Relaxed structures from a DFT study of BCl3 adsorbed on bare Ge(111), with adatoms and rest atoms (2×2)

They can include metastable forms and reference structures, such as a clean host or a free molecule. Learned potentials proposed many of the starting structures, and made any amorphous part.

A slab (BCl3Ge75H12), relaxed in r2SCAN+rVV10 with the first 36 atoms held:
91
Lattice="13.8561 0 0 -6.928 11.9997 0 0 0 31" pbc="T T F"
H 0.021 0.011 5.003
H 6.934 0.01 5
H 3.463 1.998 5.003
H 10.391 2.024 5.003
H 0.006 4.01 5
H 6.949 4.011 5.003
H 3.463 6.024 5.003
H 10.391 5.998 5.003
H 0.021 8.011 5.003
H 6.934 8.01 5
H -3.465 10.024 5.003
H 3.463 9.998 5.003
Ge 0 0 6.544
Ge 6.928 0 6.544
Ge 3.464 2 6.544
Ge 10.392 2 6.544
Ge 0 4 6.544
Ge 6.928 4 6.544
Ge -3.464 6 6.544
Ge 3.464 6 6.544
Ge 0 8 6.544
Ge 6.928 8 6.544
Ge -3.464 10 6.544
Ge 3.464 10 6.544
Ge 4.619 0 7.36
Ge 11.547 0 7.36
Ge 1.155 2 7.36
Ge 8.083 2 7.36
Ge -2.309 4 7.36
Ge 4.619 4 7.36
Ge 1.155 6 7.36
Ge 8.083 6 7.36
Ge -2.309 8 7.36
Ge 4.619 8 7.36
Ge -5.773 10 7.36
Ge 1.155 10 7.36
Ge 4.702 0.005 9.798
Ge 8.044 1.934 9.798
Ge 1.122 2.066 9.792
Ge -2.235 4.006 9.793
Ge 4.633 4.005 9.833
Ge 1.121 5.941 9.792
Ge 8.047 6.074 9.797
Ge -2.31 8.015 9.833
Ge 4.701 8.005 9.797
Ge 8.045 9.934 9.796
Ge 1.119 10.075 9.798
Ge 4.616 11.997 9.833
Ge 9.235 4.002 10.248
Ge 2.313 8.005 10.248
Ge -4.615 11.998 10.248
Ge 9.256 0.005 10.74
Ge 5.766 2.017 10.74
Ge 12.691 1.984 10.7
Ge 2.337 4.003 10.7
Ge -1.164 6.026 10.702
Ge 5.768 5.991 10.735
Ge -4.599 8.004 10.735
Ge -1.158 9.99 10.739
Ge 5.767 10.018 10.735
Ge 2.338 0.004 12.63
Ge 9.226 4.016 12.63
Ge 2.329 8.045 12.629
Ge 9.073 0.008 13.246
Ge 5.873 1.867 13.245
Ge -1.122 2.056 13.187
Ge 2.26 4.013 13.187
Ge -1.117 5.963 13.189
Ge 5.874 6.15 13.239
Ge 9.073 8.024 13.238
Ge 5.858 9.858 13.238
Ge -1.07 10.158 13.246
Ge 3.431 1.905 13.801
Ge 10.322 2.102 13.796
Ge 7.037 4.008 13.802
Ge 10.323 5.928 13.784
Ge 3.433 6.122 13.777
Ge 0.124 8.028 13.795
Ge 3.421 9.928 13.807
Ge -3.509 10.099 13.8
Ge -6.806 11.985 13.778
Ge 0.006 4.006 14.104
Ge 6.933 0.008 14.499
Ge 6.933 8.007 14.493
Ge 2.288 0.022 15.232
Ge 9.268 4.024 15.233
Ge 2.316 7.977 15.233
B 0.01 4.002 16.236
Cl -0.355 2.275 16.783
Cl 1.689 4.548 16.781
Cl -1.302 5.181 16.787

A slab (BCl3Ge75H12), relaxed in r2SCAN+rVV10 with the first 36 atoms held:
91
Lattice="13.8561 0 0 -6.928 11.9997 0 0 0 31" pbc="T T F"
H 0.021 0.011 5.003
H 6.934 0.01 5
H 3.463 1.998 5.003
H 10.391 2.024 5.003
H 0.006 4.01 5
H 6.949 4.011 5.003
H 3.463 6.024 5.003
H 10.391 5.998 5.003
H 0.021 8.011 5.003
H 6.934 8.01 5
H -3.465 10.024 5.003
H 3.463 9.998 5.003
Ge 0 0 6.544
Ge 6.928 0 6.544
Ge 3.464 2 6.544
Ge 10.392 2 6.544
Ge 0 4 6.544
Ge 6.928 4 6.544
Ge -3.464 6 6.544
Ge 3.464 6 6.544
Ge 0 8 6.544
Ge 6.928 8 6.544
Ge -3.464 10 6.544
Ge 3.464 10 6.544
Ge 4.619 0 7.36
Ge 11.547 0 7.36
Ge 1.155 2 7.36
Ge 8.083 2 7.36
Ge -2.309 4 7.36
Ge 4.619 4 7.36
Ge 1.155 6 7.36
Ge 8.083 6 7.36
Ge -2.309 8 7.36
Ge 4.619 8 7.36
Ge -5.773 10 7.36
Ge 1.155 10 7.36
Ge 4.701 0.006 9.797
Ge 11.546 0.015 9.833
Ge 8.045 1.935 9.796
Ge 1.119 2.075 9.798
Ge -2.226 4.005 9.798
Ge 4.617 3.998 9.833
Ge 1.116 5.934 9.798
Ge 8.05 6.066 9.793
Ge -2.296 8.005 9.833
Ge 4.693 8.006 9.793
Ge 8.05 9.942 9.792
Ge 1.119 10.074 9.797
Ge 2.313 0.006 10.248
Ge 9.241 3.998 10.248
Ge 2.306 8.002 10.248
Ge 9.257 0.004 10.735
Ge 5.767 2.019 10.735
Ge 12.698 1.99 10.739
Ge 2.329 4.006 10.74
Ge -1.162 6.018 10.74
Ge 5.764 5.985 10.701
Ge -4.591 8.003 10.702
Ge -1.16 9.991 10.734
Ge 5.765 10.026 10.702
Ge 2.328 0.045 12.63
Ge 9.267 4.005 12.63
Ge 2.299 8.015 12.63
Ge 9.073 0.025 13.237
Ge 5.859 1.859 13.237
Ge -1.069 2.159 13.246
Ge 2.145 4.008 13.246
Ge -1.055 5.867 13.245
Ge 5.807 6.057 13.189
Ge 9.188 8.014 13.189
Ge 5.81 9.964 13.188
Ge -1.054 10.15 13.238
Ge 0.124 0.03 13.796
Ge 3.421 1.93 13.806
Ge 10.348 2.099 13.8
Ge 7.051 3.985 13.778
Ge 10.36 5.904 13.802
Ge 3.394 6.103 13.797
Ge 0.108 8.008 13.8
Ge 3.394 9.928 13.783
Ge -3.494 10.123 13.778
Ge 6.933 8.009 14.105
Ge 6.933 0.008 14.493
Ge 0.005 4.008 14.5
Ge 9.217 4.021 15.232
Ge 2.339 8.026 15.232
Ge -4.611 11.98 15.232
B 6.935 8.01 16.237
Cl 6.625 6.273 16.784
Cl 8.595 8.609 16.785
Cl 5.587 9.147 16.786

A slab (BCl3Ge75H12), relaxed in r2SCAN+rVV10 with the first 36 atoms held:
91
Lattice="13.8561 0 0 -6.928 11.9997 0 0 0 31" pbc="T T F"
H 0.021 0.011 5.003
H 6.934 0.01 5
H 3.463 1.998 5.003
H 10.391 2.024 5.003
H 0.006 4.01 5
H 6.949 4.011 5.003
H 3.463 6.024 5.003
H 10.391 5.998 5.003
H 0.021 8.011 5.003
H 6.934 8.01 5
H -3.465 10.024 5.003
H 3.463 9.998 5.003
Ge 0 0 6.544
Ge 6.928 0 6.544
Ge 3.464 2 6.544
Ge 10.392 2 6.544
Ge 0 4 6.544
Ge 6.928 4 6.544
Ge -3.464 6 6.544
Ge 3.464 6 6.544
Ge 0 8 6.544
Ge 6.928 8 6.544
Ge -3.464 10 6.544
Ge 3.464 10 6.544
Ge 4.619 0 7.36
Ge 11.547 0 7.36
Ge 1.155 2 7.36
Ge 8.083 2 7.36
Ge -2.309 4 7.36
Ge 4.619 4 7.36
Ge 1.155 6 7.36
Ge 8.083 6 7.36
Ge -2.309 8 7.36
Ge 4.619 8 7.36
Ge -5.773 10 7.36
Ge 1.155 10 7.36
Ge 4.631 0.01 9.807
Ge 8.017 1.945 9.811
Ge 1.159 2 9.794
Ge -2.236 4.019 9.778
Ge 4.642 4.019 9.811
Ge 1.11 5.951 9.777
Ge 8.048 6.078 9.792
Ge -2.309 7.983 9.847
Ge 4.723 8.036 9.814
Ge 8.069 9.987 9.813
Ge 1.131 10.063 9.786
Ge 4.624 11.98 9.817
Ge 9.235 4.004 10.233
Ge 2.328 7.998 10.234
Ge 12.682 1.991 10.59
Ge 2.332 4.015 10.583
Ge -4.61 11.979 10.557
Ge 9.257 0.009 10.699
Ge 5.72 2.019 10.743
Ge 5.772 6.001 10.73
Ge -4.613 8.009 10.716
Ge -1.153 9.992 10.653
Ge -1.146 5.995 10.774
Ge 5.798 10.046 10.8
Ge 9.233 4.027 12.623
Ge 2.364 8.025 12.622
Ge 2.292 0.056 12.962
Ge -1.125 2.023 13.023
Ge 2.29 4.016 13.013
Ge -1.092 9.969 13.121
Ge 9.193 0.001 13.204
Ge 5.887 6.193 13.241
Ge 9.101 7.961 13.207
Ge 5.674 2.039 13.261
Ge -1.055 5.844 13.327
Ge 5.915 9.992 13.348
Ge 10.353 2.13 13.743
Ge 3.445 6.093 13.716
Ge 7.051 4.046 13.787
Ge 10.347 5.89 13.828
Ge 0.182 7.957 13.832
Ge 3.453 9.89 13.817
Ge -3.473 10.005 13.754
Ge 6.865 0.024 13.97
Ge 0.093 0.176 14.083
Ge 3.261 2.029 14.067
Ge 0.133 3.791 14.126
Ge 6.968 8.039 14.501
Ge 9.247 3.992 15.232
Ge 2.357 7.955 15.231
Ge 1.192 1.942 15.865
Cl -3.406 10.241 15.956
B -0.091 11.998 16.03
Cl 6.161 1.355 16.898
Cl 0.588 10.671 16.939
